We ran LAK on r2SCAN geometries on a Zn atom (neighbours O at 1.85, 1.88, 2.08 and 2.09 Å; nearest metal In at 3.10 Å; 2.75 Å from the defect) at interstitial H (charge +1; as a hydroxyl; nearest metals In at 2.4 Å, In at 2.6 Å, Zn at 2.8 Å, Zn at 2.8 Å and Ga at 2.8 Å) in amorphous InGaZnO4 generated with a cooling rate of 270 K/ps (remark: such values missed their lab check; a learned potential made the glass) and found that its quadrupole coupling C_Q of ⁶⁷Zn is -30.6 MHz and its field-gradient asymmetry η is 0.78.